First-principles data

When NiCuTe (space group F-43m) (at 20 GPa) is calculated with DFT (PBEsol), the near-Fermi-level density of states (DOS, window half-width ≈ 0.2 eV) is 0.411 states/eV per atom and the mean Fermi speed is 7.318 10⁵ m/s.
We ran hybrid DFT (HSE06) on Rb3K3Hg3Te2Se (space group Imm2) (at a pressure of 1 GPa) and found that its calculated bandgap is 2.5 eV.
We ran DFT (LDA) on ScBiS3 (space group R3c) and found that its mean atomic volume is 23 A^3/atom.
When AgCo7 (space group P4/mmm) is calculated with SevenNet-l3i5 (machine-learned potential), the ΔEf is 0.1 eV/atom.
When SrAl3Si (space group I4mm) is calculated with PET-MAD-S 1.6 (machine-learned potential), the C44 is 41.51 GPa, the Poisson's ratio (Hill) is 0.287, the polycrystalline longitudinal sound velocity is 5.767 km s⁻¹, the transverse wave speed cT in a polycrystalline solid is 3.154 km s⁻¹ and the θD^el is 379.7 K.
When BeAg2TiSe4 (space group I-4) is calculated with hybrid DFT (HSE06), the calculated minimum direct band gap is 2.323 eV.
When CdYSn2 (space group P4/mmm) is calculated with r2SCAN-L, the ΔEf is -0.4 eV/atom.
We ran EAM (force field) on L12 Pt3Ni (space group Pm-3m) and found that its highest Γ-point phonon frequency of the simulation cell is 203.0 cm-1.
In the lab, MgO (Fm-3m) shows an exciton binding energy of 89 meV. In the lab, MgO (periclase, Fm-3m) shows a refractive index of 1.73 (single crystal, visible). When MgO (space group P3m1) is calculated with G0W0+BSE, the electron–hole binding energy of the lowest direct excitonic state is 0.707 eV, the photon energy of the first optically allowed exciton resonance is 6.008 eV and the refractive index n at 589 nm with electron-hole interaction is 1.654.
When Hf3NbC2N2 (space group Pmm2) is calculated with DFT (PBEsol), the near-Fermi-level density of states (DOS, window half-width ≈ 0.2 eV) is 0.249 states/eV per atom, the GH is 187.8 GPa, the Hill-averaged Young's modulus is 459.3 GPa, the Poisson's ratio (Hill) is 0.223, the polycrystalline longitudinal sound velocity is 6.566 km s⁻¹ and the transverse wave speed cT in a polycrystalline solid is 3.921 km s⁻¹.
We ran HISS on MgScZnGa (space group Pmmm) and found that its lowest optical phonon frequency at Γ (imaginary shown as negative) is 83.54 cm-1.
When Ba2ScO3Cl (space group P4/nmm) is calculated with MACE-MPA-0 (machine-learned potential) (remark: without LO-TO splitting), the highest optical phonon frequency at Γ is 598 cm-1.